Calculated properties

compound & space group & case & functional & remark & result & experiment \\
\hline
GaAs & - & Ga vacancy, charge -2, spin 1/2, about C3v symmetry, nucleus: Ga with 4 As at 2.44 to 2.49 Å, 5.97 Å from the atom with the most spin, mean of 3 alike & PBEsol on HSE06 geometries & sensitive to the k-mesh & net spin within the atom's Voronoi cell 0.014 electrons & - \\
gas-phase ion-pair formation e⁻ + SiH2Me2 → SiHMe2⁺ + H⁻ + e⁻ & - & - & PBE0-D3(BJ)//ωB97X-D3(BJ) & not checked against measurements & 0 K thermochemical threshold energy 9.95 eV & - \\
amorphous phase of InGaZnO₄ (3 K/ps quench) & - & Ga atom (bonded to 4 O; 3.06 Å from the defect) at an O vacancy holding one H (charge -1; as H on metal; the missing O was bonded to 2 Ga and 2 Zn; nearest metals Zn at 1.3 Å, Zn at 1.6 Å, Ga at 2.3 Å, In at 2.8 Å and Ga at 3.2 Å) & r2SCAN & not checked against measurements; a learned potential made the glass; it may ionize in a larger cell; metals trap two of the electrons, and in HSE06 such forms are almost never as stable as charge +1; without the cell's charged background, about 0.2 eV higher per unit of positive charge; with the core hole its sign may differ & initial-state Ga 1s core-level binding energy shift relative to the Ga average in the defect-free film 0.25 eV; initial-state Ga 1s core-level binding energy shift relative to the same atom in the defect-free structure -0.02 eV & - \\
gaseous Ir(NH2NH)F5 & - & - & PBE0-D3(BJ)//ωB97X-D3(BJ) & spin-contaminated; strong spin-orbit coupling is left out & energy of the quartet relative to the doublet 47.5 kJ/mol & - \\
clean Pt(111) & - & reaction MoCl5 → MoCl4* + Cl* at a full inhibitor layer of acetylacetone (enol) (bound by Hacac → C5H7O2* + ½ H2; 2.4 per nm²), less one molecule per cell,, 1.67 nm² periodic slab, gas held at 10 Pa & transition-state theory on rev-vdW-DF2//r2SCAN+rVV10 & not checked against measurements; its electronic state is in doubt; the product can fall back, so it assumes a further step that takes 1 s; with estimated vibrations & log10 of the site-normalised net rate (s⁻¹) at 250 °C, parallel reactions not considered -0.4; log10 of the site-normalised net rate (s⁻¹) at 400 °C, parallel reactions not considered -0.1; log10 of the site-normalised net rate (s⁻¹) at 550 °C, parallel reactions not considered -0.5 & - \\
Hf(OiPr)4 adsorbed on amorphous SiO2 with 4.1 Si-CH3 per nm² & - & molecular adsorbate, areal density 0.34 nm⁻² & r2SCAN+rVV10 & one small patch, and a learned potential made the glass; at best metastable, as a reacted form is lower in r2SCAN+rVV10 & energy cost of deforming the surface to its adsorbed geometry 0.03 eV; energy cost of distorting the adsorbate from its free geometry to its adsorbed geometry 0.17 eV; interaction energy of the strained adsorbate and surface in the distortion/interaction analysis -1.15 eV; change in nonlocal dispersion energy on adsorption -0.80 eV & - \\
Si & - & substitutional W dopant, charge state 0, 2 unpaired spins & r2SCAN & - & distance between W and its 4 nearest Si neighbours 2.44 angstrom; radial force constant k_r between W and each of its 4 nearest Si neighbours 10.3 eV/Å² & - \\
Ge(100)-(2×1):H, one H per surface dimer atom & - & reaction Ge-H* + HfCl4 → Ge-HfCl3* + HCl (ligand exchange on a hydrogen-ended surface), 1.28 nm² slab cell & rev-vdW-DF2//r2SCAN+rVV10 & not checked against measurements & adsorption energy prior to reaction, negative for binding -0.46 eV; energy of the separated products relative to the separated reactants 1.08 eV; E(adsorbed products) − E(separated reactants), before desorption 0.72 eV; E_des of the gaseous product 0.36 eV & - \\
the reaction IrCl* + H* → Ir* + HCl* on Ir(111) & - & - & optB88-vdW//rev-vdW-DF2 & this method puts whole depositions too far uphill & reaction energy with each species adsorbed separately 2.02 eV & - \\
amorphous phase of Al₂O₃ & - & reaction Al-O + H2O → Al-OH + H-O of one molecule with one Al-O bond, one representative bond, d(Al–O) = 1.78 Å, forming ∠Al–O–Al = 129° and 136°, attacked Al bound to 5 O, leaving O to 3 Al & rev-vdW-DF2 on r2SCAN+rVV10 geometries & not checked against measurements; a learned potential made the glass; other bonds change too; the search is unsure in glasses with a metal & pre-reactive complex energy relative to the separated reactants (free molecule and empty glass) 0.17 eV & - \\
a free-standing (112) film of 6 cation layers cut from anatase (I41/amd) TiO2 & - & with 3 H2O taken up on each face per 29 Å² cell & r2SCAN on r2SCAN+rVV10 geometries & not checked against measurements; some molecules are loosely bound and turn easily; sensitive to the arrangement of H & magnitude of the vacuum-level offset between the two faces 0.01 eV & - \\
clean Mo(110) & - & bis(ethylcyclopentadienyl)ruthenium adsorbed on a full inhibitor layer of butanethiol (bound by BuSH → C4H9S* + ½ H2; 5.9 per nm²), 1.54 nm² periodic slab, gas held at 10 Pa & transition-state theory on r2SCAN+rVV10 & not checked against measurements; with estimated vibrations & common logarithm of the fraction of sites occupied by the intact molecule at equilibrium at 250 °C, disregarding reactions -10.2 & - \\
Si₃₂P₄O₇₄ supercell representing PSG with Si/P = 8 & - & one Kr atom, lowest-energy site in one cell, centered 3.26 Å from the nearest atom of the pristine glass, shortest contact Kr–O 3.29 Å & PBE0-D3(BJ) on r2SCAN+rVV10 geometries & not checked against measurements; the glass is a bond-switching model & binding energy of the dissolved species in the host (free gas as zero, negative if bound) -0.30 eV & - \\
CoSi & P2₁3 & (301) facet, outer planes as cut: Co/Co/Co/Si at depths of 0.0/0.1/0.3/0.6 Å & optB88-vdW//rev-vdW-DF2 & not checked against measurements & vacuum work function 4.64 eV & CoSi (P213): work function = 4.87 eV (polycrystal) \\
monoclinic HfO₂ & - & complex of a Si dopant on a Hf site and a C dopant on an O site, charge +2, on the O site with 3 Hf at 2.04 to 2.14 Å, atom: Hf with 6 O at 2.04 to 2.27 Å and 1 C at 2.41 Å, 2.2 Å from the defect & r2SCAN & - & QTAIM atomic charge of Hf in the ground state 2.55 e; Δq_Bader(Hf) relative to the pristine bulk -0.10 e & - \\
SiGe (F-43m) with P on 1.56% of the Si sites (3.7×10²⁰ cm⁻³) & - & ordered alloy, periodic array of neutral dopants, at the undoped r2SCAN lattice, no spin-orbit coupling & LAK on r2SCAN geometries & the same calculation in HSE06 missed its lab check & electron effective mass from the plasma frequency (undoped host, rigid bands, same n) 0.338 m0; bare plasma energy for the same number of electrons in the rigid bands of the undoped host 1.22 eV & - \\
amorphous oxide with a metal composition of In:Ga:Zn = 5:1:6 & - & O atom (neighbours Zn at 1.97 Å (which has 4 O), Zn at 2.06 Å (5 O), In at 2.09 Å (6 O)), quenched structure 3, no defects, broadening of 1 eV, energy axis shifted so the ZnO peak matches experiment & r2SCAN with a full core hole & not checked against measurements; a learned potential made the glass & absolute height of the 1st of 5 peaks in the oxygen K-edge absorption spectrum 0.88 Mb; cross section at the 2nd of 5 maxima in the O K-edge NEXAFS 0.96 Mb; photoabsorption cross-section σ at the 3rd of 5 O K-edge peaks 0.64 Mb; cross section at the 4th of 5 maxima in the O K-edge XANES 0.45 Mb; cross section at the 5th of 5 maxima in the O K-edge XANES 0.38 Mb & - \\
RhCp(CO)2 adsorbed on Rh(111) precovered with 5.1 O per nm² & - & simulation cell of 1.57 nm² in the surface plane & rev-vdW-DF2 & this method missed its lab check on clean surfaces & E_ad (negative = bound) -2.74 eV & - \\
amorphous gallium zinc oxide with an atomic Ga:Zn ratio of 1:2 & - & Zn atom (neighbours O at 1.87, 1.93, 2.04 and 2.14 Å; nearest metal Ga at 2.83 Å; 2.54 Å from the defect) at an O vacancy (charge +2; the missing O was bonded to 1 Ga and 2 Zn; nearest metals Zn at 2.1 Å, Ga at 2.5 Å, Zn at 2.5 Å, Ga at 2.6 Å and Ga at 3.7 Å) & HSE06 on r2SCAN geometries & such values missed their lab check; a learned potential made the glass & nuclear quadrupole coupling constant C_Q of ⁶⁷Zn 28.6 MHz; quadrupolar asymmetry parameter η_Q 0.86 & - \\
polar Pca2₁ phase of Hf₀.₅Zr₀.₅O₂ with 18.8 cat.% Ce & - & σ = 0, Hf₁₃Zr₁₃Ce₆O₆₄ SQS (one configuration), homogeneous P reversal through P4_2/nmc & r2SCAN & not checked against measurements & polarization switching barrier 25.8 meV per formula unit; energy of the switched state relative to the initial state, with the dopant sites unchanged 2.1 meV per formula unit; half the switched polarization along c 42.8 μC cm⁻² & - \\
gas-phase dissociative ionization e⁻ + SiPh(OMe) → SiPh + OCH3⁺ (rearranged) + 2 e⁻ & - & - & PBE0-D3(BJ)//ωB97X-D3(BJ) & not checked against measurements & 0 K thermochemical threshold energy 11.79 eV & - \\
bcc W(110)/melt-quenched Ti₃SiN₄/bcc W(110) junction with a Ti₃SiN₄ thickness of about 10 Å & - & lowest-E of 3 small models, layers in order from the bottom up, parallel close-packed rows & r2SCAN & this method missed its lab check; a learned potential made the glass & rigid W_sep at the weakest rigid cut 4.01 J/m²; W_sep (relaxed) at the weakest rigid cut 2.43 J/m²; unrelaxed separation work between the underlying W and the Ti₃SiN₄ 6.87 J/m²; W_sep (rigid), Ti₃SiN₄ to upper W 5.84 J/m² & - \\
single Cu adatom on a MoTe₂ monolayer & - & - & transition-state theory on rev-vdW-DF2 with r2SCAN+rVV10's prefactor & the same calculation in r2SCAN+rVV10 missed its lab check on barriers & hopping rate per path in the easiest direction at 25 °C 1.2e+09 s⁻¹; hopping rate per path in the easiest direction at 100 °C 6.7e+09 s⁻¹; hopping rate per path in the easiest direction at 250 °C 4.7e+10 s⁻¹; hopping rate per path in the easiest direction at 400 °C 1.4e+11 s⁻¹ & - \\
H_i defect in amorphous In-Zn oxide, cation ratio In:Zn = 2:1 & - & average of all samples & HSE06 + transition-state theory with r2SCAN prefactors & a learned potential made the glass; the activation energy is too high, to judge by measurements & log D (base 10, D in cm²/s) at 100 °C with E_F pinned at the CBM and trapping in the -1 charge state -18.8; log D (base 10, D in cm²/s) at 200 °C with E_F pinned at the CBM and trapping in the -1 charge state -15.1; log D (base 10, D in cm²/s) at 300 °C with E_F pinned at the CBM and trapping in the -1 charge state -12.7; log D (base 10, D in cm²/s) at 400 °C with E_F pinned at the CBM and trapping in the -1 charge state -11.0 & - \\